[DFT-PBEsol] Mg3HfNi8 (space group Cm), neutral vacant Ni site (Va_{Ni}) (site 1 of 4), 36-atom cell, from the pure elements: formation energy = 1.85 eV
[DFT (LDA)] Sc3As2Te (space group I4/mmm), neutral Sc self-interstitial (Sc_{i}), 30-atom cell, from the pure elements (remark: doubtful: it includes the strain energy of another functional's geometry): formation energy = 2.40 eV
[DFT-r2SCAN] In2Ga3AsSb4 (space group Cm), neutral Sb-on-Ga antisite (site 2 of 3), 30-atom cell, from the pure elements: formation energy = 1.89 eV
[PET-OMat-S (machine-learned potential)] PdNi3Au3In3 (space group P3m1), neutral vacant Au site (Va_{Au}) (next to 3 Au, 3 In and 5 Ni), 30-atom cell, from the pure elements: formation energy = 1.53 eV
[r²SCAN+D3(BJ)] ordered Cd0.5Zn1.5SnO4 (space group R-3m), neutral Zn-on-Sn antisite (Zn_{Sn}), 28-atom cell, from the pure elements: formation energy = 3.66 eV
[DFT-r2SCAN] VNiGa (space group I4mm), neutral V-on-Ni antisite, 27-atom cell, from the pure elements (remark: doubtful): formation energy = 0.79 eV
[PET-MAD-S 1.6 (machine-learned potential)] Zr3TaC2N2 (space group R-3m), neutral vacant Ta site (Va_{Ta}), 32-atom cell, from the pure elements: formation energy = 6.12 eV
[DFT-r2SCAN] ordered In0.2Al0.8P0.8Sb0.2 (space group R3m), neutral vacant P site (Va_{P}) (site 1 of 4), 40-atom cell, from the pure elements: formation energy = 2.76 eV
[MACE-MPA-0 (machine-learned potential)] ordered In0.125Ga0.5Al0.375N (space group Pm), neutral Ga-on-In antisite (Ga_{In}), 64-atom cell, from the pure elements: formation energy = -1.61 eV
[BLYP] zircon-type HfSiO4, neutral Si-on-Hf antisite (Si_{Hf}), 36-atom cell, from the pure elements (remark: doubtful: it includes the strain energy of another functional's geometry): formation energy = 7.35 eV
[DFT-PBEsol] RbHg2InTe4 (space group I222), neutral In self-interstitial (In_{i}), 32-atom cell, from the pure elements (remark: doubtful): formation energy = 0.42 eV
[DFT-PBEsol] Ba2PtSi (space group R3m), neutral vacant Si site (Va_{Si}), 28-atom cell, from the pure elements: formation energy = 1.63 eV
[r²SCAN+D3(BJ)] Na3BrI2 (space group Immm), neutral vacant Na site (Va_{Na}) (site 2 of 2), 30-atom cell, from the pure elements: formation energy = 4.24 eV
[MACE-MPA-0 (machine-learned potential)] Mg3Pd2Ag3 (space group P-62m), neutral H interstitial, 24-atom cell, from the pure elements: formation energy = 0.11 eV
[DFT-r2SCAN] ordered ZrBr2.5Cl0.5 (space group Amm2), neutral vacant Cl site (Va_{Cl}), 32-atom cell, from the pure elements (remark: doubtful: it includes the strain energy of another functional's geometry): formation energy = 4.40 eV
[DFT-PBEsol] Zr2Ti3NbN6 (space group Pmm2), neutral Ti-on-Zr antisite (Ti_{Zr}) (site 2 of 2), 48-atom cell, from the pure elements: formation energy = -0.13 eV
[SevenNet-l3i5 (machine-learned potential)] CoGa2Al6 (space group P31m), neutral Al-on-Ga antisite, 54-atom cell, from the pure elements: formation energy = 0.23 eV
[GAM] NaSrCuF6 (space group P312), neutral F vacancy, 27-atom cell, from the pure elements (remark: doubtful: it includes the strain energy of another functional's geometry): formation energy = 1.72 eV
[vdW-DF2] RuIr3O8 (space group R-3), neutral vacant O site (Va_{O}) (next to 2 Ir and 1 Ru), 24-atom cell, from the pure elements (remark: doubtful: it includes the strain energy of another functional's geometry): formation energy = 3.29 eV
[LAK] ordered W0.75Mo0.25Si2 (space group Cmmm), neutral O interstitial (O_{i}), 24-atom cell, from the pure elements (remark: doubtful: it includes the strain energy of another functional's geometry): formation energy = 1.93 eV
[BLYP] alpha-CaH2, neutral He interstitial (He_{i}), 24-atom cell, Ca-rich (remark: doubtful: it includes the strain energy of another functional's geometry): formation energy = 1.47 eV
[SevenNet-0 (machine-learned potential)] TiGe3O8 (space group P2/m), neutral vacant O site (Va_{O}) (site 4 of 4), 48-atom cell, from the pure elements: formation energy = 4.96 eV
[DFT-PBEsol] Ti2NbAl9 (space group I4/mmm), neutral Al-on-Nb antisite (Al_{Nb}), 48-atom cell, from the pure elements: formation energy = 2.28 eV
[vdW-DF2] Hg2SiTe4 (space group I-42m), neutral Hg-on-Si antisite, 35-atom cell, from the pure elements (remark: doubtful: it includes the strain energy of another functional's geometry): formation energy = 1.33 eV
[DFT-r2SCAN] Zr3Pd4P4 (space group Immm), neutral P self-interstitial (P_{i}), 33-atom cell, from the pure elements (remark: doubtful: the cell, or its vacuum, may be too small for this result): formation energy = 1.51 eV
[rev-vdW-DF2] HfPt4Se9Te (space group P3m1), neutral vacant Pt site (Va_{Pt}) (site 2 of 4), 45-atom cell, from the pure elements (remark: doubtful: it includes the strain energy of another functional's geometry): formation energy = 2.66 eV
[rev-vdW-DF2] Hf2TiTe6, neutral vacant Hf site (Va_{Hf}) in a sheet, 27-atom cell, from the pure elements (remark: doubtful: it includes the strain energy of another functional's geometry): formation energy = 4.28 eV
[DFT-PBEsol] Hf2TiCu4Si4 (space group C2/m), neutral Cu-on-Si antisite (Cu_{Si}) (next to 6 Cu, 2 Hf and 1 Ti), 33-atom cell, from the pure elements: formation energy = 0.95 eV
[DFT-r2SCAN] Y2PdAu3Ga4 (space group P-4m2), neutral vacant Au site (Va_{Au}) (4-fold site), 30-atom cell, from the pure elements: formation energy = 0.93 eV
[SevenNet-l3i5 (machine-learned potential)] Cr2Hf2C3 (space group R3m), neutral vacant Hf site (Va_{Hf}) (3-fold site), 28-atom cell, from the pure elements (remark: doubtful: it relaxed to a cell whose proportions differ from the given one's by over 8%): formation energy = 3.96 eV
[r²SCAN+SOC] MgAu8Ga2 (space group P-1), neutral vacant Ga site (Va_{Ga}), 33-atom cell, from the pure elements (remark: doubtful: it includes the strain energy of another functional's geometry): formation energy = 0.55 eV
[DFT-PBEsol] BaAu2O2 (space group I41/amd), neutral H interstitial (H_{i}), 30-atom cell, from the pure elements: formation energy = 0.52 eV